First-principles data

r²SCAN predicts that CoLi$_{2}$OS in P4/mmm has a largest site-resolved magnetic moment of 2.31 μ_B and a magnetic polarization J of 0.00 T. r²SCAN predicts that MnO$_{7}$V$_{2}$ in C2 has a largest site-resolved magnetic moment of 2.40 μ_B, a magnetic polarization J of 0.00 T and a FM stabilisation energy against the most favourable competing order of -7 meV per magnetic atom. HSE06 predicts that Br$_{7}$KMo$_{2}$ in Fmm2 has a largest site-resolved magnetic moment of 2.02 μ_B and a magnetic polarization J of 0.00 T. r2SCAN+U gives BaCrCsF$_{6}$ in P3m1 (remark: the magnetic order is undecided) a largest site-resolved magnetic moment of 2.40 μ_B, a magnetic polarization J of 0.25 T and a FM stabilisation energy against the most favourable competing order of 0.0 meV per magnetic atom. GGA-PBE predicts that CoNiS$_{4}$ in P2$_{1}$/c has a largest site-resolved magnetic moment of 0.73 μ_B, a magnetic polarization J of 0.00 T and a modulus of the electron spin polarization P(E$_{F}$) of 0.0 %. r²SCAN predicts that EuSO4 in Pnma (remark: the magnetic order is undecided) has a largest site-resolved magnetic moment of 6.79 μ_B, a magnetic polarization J of 1.06 T and a FM stabilisation energy against the most favourable competing order of 0.0 meV per magnetic atom. When Fe3O4 (Fd-3m) is measured, the ordered moment is 3.82 μB (for Fe, A site, polarized neutron diffraction). When Fe3O4 (magnetite, Fd-3m) is measured, the saturation magnetisation is 0.603 T (298 K). r²SCAN predicts that CaTi2O4-type Fe$_{3}$O$_{4}$ has a largest site-resolved magnetic moment of 3.69 μ_B, a magnetic polarization J of 0.00 T, a modulus of the electron spin polarization P(E$_{F}$) of 0.0 % and a FM stabilisation energy against the most favourable competing order of -127 meV per magnetic atom. r²SCAN gives Li$_{5}$Mn$_{4}$O$_{10}$ in P1 a largest site-resolved magnetic moment of 3.13 μ_B, a magnetic polarization J of 0.00 T and a FM stabilisation energy against the most favourable competing order of -14 meV per magnetic atom. r2SCAN+rVV10 predicts that Ba$_{2}$CrO$_{6}$Sb in Fm$\bar{3}$m has a largest site-resolved magnetic moment of 2.43 μ_B, a magnetic polarization J of 0.00 T and a FM stabilisation energy against the most favourable competing order of -6 meV per magnetic atom. r²SCAN gives AsFe$_{4}$Se$_{7}$ in R3 a largest site-resolved magnetic moment of 1.57 μ_B, a magnetic polarization J of 0.06 T and a FM stabilisation energy against the most favourable competing order of 12 meV per magnetic atom. r2SCAN+U gives AgCoF$_{6}$ in P$\bar{1}$ a largest site-resolved magnetic moment of 3.03 μ_B, a magnetic polarization J of 0.23 T and a FM stabilisation energy against the most favourable competing order of 35 meV per magnetic atom. r2SCAN+U gives Cs$_{4}$Fe$_{5}$O$_{10}$ in C2 a largest site-resolved magnetic moment of 3.66 μ_B, a magnetic polarization J of 0.00 T and a FM stabilisation energy against the most favourable competing order of -208 meV per magnetic atom. r²SCAN predicts that BiLi$_{2}$Mg in F$\bar{4}$3m (remark: the magnetic order is undecided) has a largest site-resolved magnetic moment of 0.19 μ_B, a magnetic polarization J of 0.10 T, a modulus of the electron spin polarization P(E$_{F}$) of 15 % and a FM stabilisation energy against the most favourable competing order of 14 meV per magnetic atom. In experiments on CuO (monoclinic, C2/c), the ordered moment is 0.6 μB (for Cu). HSE06 gives CuO in I4/mmm a largest site-resolved magnetic moment of 0.71 μ_B, a magnetic polarization J of 0.00 T and a FM stabilisation energy against the most favourable competing order of -135 meV per magnetic atom. r²SCAN gives Ba$_{2}$IrO$_{6}$Sr in R$\bar{3}$ a largest site-resolved magnetic moment of 1.17 μ_B, a magnetic polarization J of 0.00 T and a FM stabilisation energy against the most favourable competing order of -39 meV per magnetic atom. r2SCAN+U predicts that KO$_{5}$V$_{4}$ in P1 has a largest site-resolved magnetic moment of 2.20 μ_B, a magnetic polarization J of 0.00 T and a FM stabilisation energy against the most favourable competing order of -204 meV per magnetic atom.